DFT results

GGA-PBEsol run on CuPdTiHf (space group P4mm) finished: lowest zone-centre optic mode frequency (negative when imaginary) = 117.0 cm-1
GGA-PBEsol run on Sr2SbSnP (space group P2_1/m) finished: lowest zone-centre optic mode frequency (negative when imaginary) = 43.34 cm-1
r²SCAN run on RhIrFeSc (space group F-43m) finished: lowest zone-centre optic mode frequency (negative when imaginary) = 158.0 cm-1
SevenNet-0 (machine-learned potential) run on ZnNiY2 (space group P4/mmm) finished: lowest zone-centre optic mode frequency (negative when imaginary) = 74.06 cm-1
rev-vdW-DF2 run on Sn3Ge5C2 (space group Imm2) finished: lowest zone-centre optic mode frequency (negative when imaginary) = 36.68 cm-1
GGA-PBEsol run on AlNiPdHf (space group P6_3mc) finished: lowest zone-centre optic mode frequency (negative when imaginary) = 89.56 cm-1
GGA-PBEsol run on VTi2Ge6 (space group C222) finished: lowest zone-centre optic mode frequency (negative when imaginary) = 98.95 cm-1
MACE-MPA-0 (machine-learned potential) run on BiAlNi2Ti2 (space group I-42d) finished: lowest zone-centre optic mode frequency (negative when imaginary) = 79.59 cm-1